the study of adsorption in BEEF-vdW (on RPBE's structures) gives the (100) surface plane of lautite (CuAsS) a BEEF-vdW ensemble standard deviation of the OH adsorption energy of 0.24 eV, a BEEF-vdW ensemble standard deviation of the OOH adsorption energy of 0.37 eV and a BEEF-vdW error estimate for the adsorption energy of OH relative to that of OOH of 0.18 eV.

the study of adsorption in BEEF-vdW (on RPBE's structures) gives B27 titanium monosilicide(210) surface a BEEF-vdW ensemble standard deviation of the OH adsorption energy of 0.23 eV, a BEEF-vdW error estimate for E_ads(Cl) of 0.20 eV and a standard deviation of E_ads(Cl) − E_ads(OH) over the BEEF-vdW ensemble of 0.06 eV.